Computed values

Compound  Space group  System  Functional  Remark  Result
CrB-type nickel monoboride(111)  -  NM calculation  DFT-r2SCAN  -  surface energy 1.69 J/m²
ISe<sub>8</sub>Ti<sub>4</sub>Zn  R3m, no. 160  -  r2SCAN+rVV10  the magnetic order is undecided  net magnetization 0.06 Bohr magnetons per atom
Cu2BeGeS4  I-4  -  DFT-r2SCAN  -  crystallographic density D<sub>x</sub> 4.08 g/cc; formation energy ΔE<sub>cp</sub> relative to the most competing phases -1 meV per atom; cohesive energy per atom 4.03 eV atom⁻¹
Zn14InGa3O20  Cmc21  -  DFT-r2SCAN  -  calculated bandgap energy 1.00 eV
Al<sub>3</sub>GeNa  P4/nmm, no. 129  -  r2SCAN+rVV10  -  ⟨γ⟩_Wulff 0.62 J/m²; proportion of the equilibrium particle surface occupied by the dominant facet type 47 %; degree of flatness of the equilibrium particle shape 2.24; elongation of the crystal's equilibrium form 1; Wadell sphericity of the Wulff polyhedron 0.85; E<sub>form</sub> (5 nm NP) -0.002 eV atom⁻¹
CaCr<sub>6</sub>O<sub>36</sub>Te<sub>13</sub>  P3, no. 143  -  DFT-r2SCAN  -  E<sub>f</sub> -1.47 eV atom⁻¹
As<sub>4</sub>Fe<sub>5</sub>  I4/m, no. 87  -  OFR2  -  E<sub>f</sub> -0.15 eV atom⁻¹
Cl<sub>2</sub>H<sub>6</sub>Li<sub>3</sub>O<sub>6</sub>Sb  R-3m, no. 166  -  r2SCAN+rVV10  -  net magnetization 0.00 Bohr magnetons per atom
Ga<sub>2</sub>SeTe  R3m, no. 160  scheme: MBD-FI, parts: layers  HSE06+MBD-FI (on r2SCAN+D3's structures)  -  interlayer binding energy (HSE06+MBD-FI) 13.3 meV/Å^2
GeS2  I-42d  (101) surface  DFT-r2SCAN  may be polar  surface energy 0.23 J/m²
Zr31SbO64  I-4m2  -  DFT-r2SCAN  -  net magnetization 0.00 Bohr magnetons per atom
CuSnY  P6<sub>3</sub>mc, no. 186  -  DFT-r2SCAN  -  crystallographic density D<sub>x</sub> 6.98 g/cc; formation energy ΔE<sub>cp</sub> relative to the most competing phases 8 meV per atom; cohesive energy per atom 4.43 eV atom⁻¹; D(E<sub>F</sub>) 0.12 per eV per atom